DFT results

[hybrid DFT (HSE06)] C substituting for Si at the Ti5Si3(0001)/Si(111) interface, sheet concentration of 1.95×10¹⁴ atoms/cm² (remark: another sort of site lies lower; the contact is strongly strained; the reference site may not be converged; a lone dopant may differ; an idealized interface; the same calculation in r2SCAN failed its lab check): interface segregation energy E_seg with respect to bulk Si = -2.69 eV, E(solute at interface) − E(solute in bulk Ti5Si3) = -3.63 eV, dopant energy difference (Ti5Si3 interior minus Si interior) = 0.94 eV
[a dielectric-dependent hybrid + spin-orbit coupling] SrHfO3/BaSnO3 heterojunction on a (001) PbHfO3 substrate: valence band step from the second layer to the first layer = 0.038 eV, calculated energy gap of the first layer = 6.426 eV, calculated energy gap of the second layer = 3.130 eV
[r²SCAN+rVV10] LaOS (201) [Cmce]/SrHCl (001) [P4/nmm] junction: work per unit area to separate the interface into two free surfaces = 0.53 J/m², minimum interfacial distance = 2.60 angstrom, interface dipole Δ = -0.38 eV
[r²SCAN+rVV10] WSe2 (0001) [P6_3/mmc]/SrGd2O4 (100) [Pnma] junction: work per unit area to separate the interface into two free surfaces = 0.38 J/m², minimum interfacial distance = 3.23 angstrom, interface dipole Δ = 0.45 eV
[HSE06 + spin-orbit coupling] GaSb/InP0.5Sb0.5 heterojunction on a (001) GaSb substrate: conduction band step from the first layer to the second layer = -0.379 eV, valence band step from the second layer to the first layer = 0.273 eV, calculated energy gap of the first layer = 0.589 eV, calculated energy gap of the second layer = 0.483 eV
[hybrid DFT (HSE06)] interfacial B_Si in the rough model of SiO2 on Si(001), sheet concentration of 1.69×10¹⁴ atoms/cm² (remark: a nearly equal site gives another shift; includes band bending; an idealized interface; this method failed its lab check): electron potential energy step due to the dopant, SiO2 side minus Si side = 0.78 eV
[r²SCAN+rVV10 with HSE06 band edges] interface between CuZn (110) and diamond-structured C (001): Schottky barrier height for electrons = 4.62 eV
[r²SCAN+rVV10 with HSE06 band edges] monolayer PtTe2 on a Re (0001) electrode (remark: this method failed a lab check: a barrier's change between two contacts, against spectra): Schottky barrier height for electrons = 0.891 eV, Schottky barrier height for holes = -0.24 eV
[r²SCAN+rVV10 with HSE06 band edges] Cu2ZnGeS4 (001) [I-42m]/ScN (100) [Fm-3m] stack: valence band step from the substrate to the film = -0.03 eV, conduction band step from the substrate to the film = 0.71 eV
[r²SCAN+rVV10 with HSE06 band edges] HfO2 (001) [P4_2/nmc]/Zr3GeO8 (001) [I-42m] stack: valence band step from the substrate to the film = 0.04 eV, conduction band step from the substrate to the film = 0.63 eV
[r²SCAN+rVV10] InGaO3 (0001) [P6_3/mmc]/Si (111) [Fd-3m] junction: minimum interfacial distance = 1.70 angstrom
[r²SCAN+rVV10] Co2MnSi (111) [Fm-3m]/Rb2Te (111) [Fm-3m] junction: minimum interfacial distance = 2.68 angstrom
[HSE06 with r²SCAN's spin-orbit shift] 2D heterostructure InSe/HfNBr: calculated energy gap of the bottom layer = 2.972 eV, calculated energy gap of the top layer = 2.388 eV
[r²SCAN+rVV10] BP (110) [F-43m]/Ag2MoO4 (110) [Fd-3m] junction: work per unit area to separate the interface into two free surfaces = 1.59 J/m², minimum interfacial distance = 1.44 angstrom, interface dipole Δ = 0.49 eV
[r²SCAN+rVV10 with HSE06 band edges] PrOBr (001) [P4/nmm]/RbNdS2 (10-14) [R-3m] stack (remark: 4f levels left out): valence band step from the substrate to the film = -2.42 eV, conduction band step from the substrate to the film = -0.12 eV
[r²SCAN+rVV10] Sn (100) [I4_1/amd]/ZnTe (110) [F-43m] junction (remark: this method failed a lab check: work of separation): work per unit area to separate the interface into two free surfaces = 0.35 J/m²
[DFT (r2SCAN)] ScB2 on ZnSe(001): γ_int = 0.31 J/m²
[r²SCAN+rVV10] Ti2C (110) [Fd-3m]/TaB2 (10-11) [P6/mmm] junction: work per unit area to separate the interface into two free surfaces = 4.08 J/m², minimum interfacial distance = 1.59 angstrom, contact potential difference Φ(film) − Φ(substrate) = -0.49 eV
[HSE06 + spin-orbit coupling] MgSe0.5625Te0.4375/GaSb heterojunction on a (110) GaSb substrate: valence band step from the second layer to the first layer = -1.862 eV, calculated energy gap of the first layer = 2.877 eV, calculated energy gap of the second layer = 0.593 eV
[r²SCAN+rVV10] Ta2N (10-10) [P-31m]/BiVO4 (010) [Pbcn] junction (remark: this method failed a lab check: work of separation): work per unit area to separate the interface into two free surfaces = 2.68 J/m²
[r²SCAN with HSE06 band edges] TiGe2/InAlAs2 (110) contact (remark: this method failed a lab check: a barrier's change between two contacts on one III–V crystal; this method failed a lab check: a barrier's change between two nitrides or other such compounds on Si or Ge): Schottky barrier height for electrons = 0.55 eV, Schottky barrier height for holes = 0.81 eV
[DFT (r2SCAN)] amorphous HfSiO4–RhTl interface (remark: a learned potential made the glass; this method failed a lab check: effective work function on HfO₂): gate electrode EWF = 4.112 eV
[DFT (r2SCAN)] Sr/Si (111) contact: γ_int = -0.75 J/m²
[r²SCAN+rVV10 with HSE06 band edges] In (101) [I4/mmm] deposited on Tb2O2Te (101) [I4/mmm] (remark: this method failed a lab check: a barrier's change between two metals on one substrate; 4f levels left out): Schottky barrier height for electrons = 0.89 eV, Schottky barrier height for holes = 0.87 eV